A (001)-oriented film of Pt2GeSi (about 11 Å thick (on the ordered crystal's own axes), with Sn for the outermost Si) was studied in GGA-PBEsol, where its work function equals 4.37 eV. The (11-20) face of MoRu intermetallic (#187) (5.5 Å film) was studied in GGA-PBE, where its work function equals 4.34 eV.